At the r²SCAN shifted to the HSE06 gap + spin-orbit coupling level, NaTl(BF<sub>4</sub>)<sub>2</sub> (space group #147) shows a threshold energy for direct absorption of 1 per micrometer of 7.10 eV, a computed absorption edge offset above E<sub>g</sub> of 0.07 eV, a threshold energy for direct absorption of 10 per micrometer of 7.10 eV, a direct-transition absorption coefficient α(589 nm) of 0.00 per μm and an ideal solar cell efficiency for a 0.5 μm thick absorber with direct absorption only of 0.0 %.
At the r²SCAN+rVV10 level, Rb<sub>4</sub>Y<sub>3</sub>PuSe<sub>8</sub> (space group #166) shows an n-type DOS effective mass of 7.0 mₑ, an effective density of states at the conduction band edge at 300 K of 4.7e+20 per cm³, an energy of the next same-spin conduction band above the lowest conduction band of 0.02 eV, an energy distance to the bottom of the conduction band of opposite spin of 0.55 eV, a hole eff. mass of 12 mₑ and a DOS effective mass m*<sub>DOS</sub> (holes) of 3.5 mₑ.
According to DFT-r2SCAN, Li2CeS3 (space group C2/c) has a G of 23.9 GPa, a Young's modulus of 61.1 GPa, a Poisson ratio (ν) of 0.28, a mass per unit volume of 3.42 g/cm3, a B of 44.9 GPa and a universal anisotropy index A^U of 0.20.
According to DFT-r2SCAN, Cs<sub>2</sub>BaAs<sub>2</sub>O<sub>6</sub> (space group #12) has an n-type DOS effective mass of 1.0 mₑ, an effective density of states at the conduction band edge at 300 K of 2.6e+19 per cm³, an energy separation between the two lowest conduction bands of 0.96 eV, a hole eff. mass of 1.8 mₑ, a DOS effective mass m*<sub>DOS</sub> (holes) of 4.1 mₑ and a valence band effective density of states N<sub>v</sub> at 300 K of 2.1e+20 per cm³.
According to DFT-r2SCAN, ZrTa<sub>5</sub>Nb<sub>6</sub> (space group #71) has a width of the photon-energy range with hyperbolic dispersion of 0.00 eV and an interband ε<sub>2</sub> averaged over 800–2500 nm of 21.
According to DFT-r2SCAN, TiTa<sub>3</sub>Mn<sub>4</sub> (space group #123) has an unscreened free-carrier plasma energy ħω_p of 4.75 eV, a minimum unscreened plasma energy over polarizations of 4.62 eV, a ħω of the lowest plasmon of 21.93 eV, an α<sub>s</sub> (opaque sample) of 44 %, a fraction of daylight transmitted by a 10-nm-thick film of 11 % and a width of the photon-energy range with hyperbolic dispersion of 0.00 eV.
According to DFT-r2SCAN, SrB2O4 (space group P21/c) has an electron effective mass at 4° from [101] of 0.65 mₑ, an electron mass parallel to the b-axis of 1.0 mₑ and an electron effective mass at 9° from [10−1] of 1.1 mₑ.
According to DFT-r2SCAN, Hf<sub>3</sub>NiIr<sub>2</sub>ZnGa<sub>2</sub> (space group #38) (remark: metallic, and in good metals electrons carry most of the heat) has a B/G ratio of 2.47, a longitudinal acoustic velocity of 4.46 km/s, a transverse wave speed c<sub>T</sub> of 2.29 km/s, an average sound velocity of 2.56 km/s, a Debye characteristic temperature of 302 K and a minimum lattice thermal conductivity of 0.79 W/(m K).